Simulation summary

Calculations on a Ge_Si center in Cu7Si [Fm-3m] (1 in 4) with GAM yield a N(E) within ~0.4 eV of EF of 0.252 states/eV per atom.
With DFT-r2SCAN, we obtain for an In_Ge center (5-fold site) in Pt4TaY2Ge3 [C222] (1 in 9) a N(E) within ~0.4 eV of EF of 0.552 states/eV per atom.
With HSE12s, we obtain for Pd9Ta2Mg [P4/mmm] a N(E) within ~0.4 eV of EF of 0.371 states/eV per atom.
Calculations on a neutral V_Hf center (site 1 of 5) in SnAl3Hf12 [P4/mmm] (32-atom cell) with r2SCAN-L yield a N(E) within ~0.4 eV of EF of 0.862 states/eV per atom.